{"formula": "TaFeNi2", "sg": "P4/mmm", "xc": "PBEsol+SOC", "density of states within about 0.2 eV of the Fermi level [states/eV per atom]": 0.898, "largest spin moment on one atom [μB]": 0.852, "largest orbital moment on one atom, in size [μB]": 0.039}
{"formula": "hexagonal VPd3", "sg": "P63/mmc", "xc": "DFT-LDA", "density of states within about 0.2 eV of the Fermi level [states/eV per atom]": 1.073, "largest spin moment on one atom [μB]": 0.003, "spin polarisation near the Fermi level [%]": 25.10}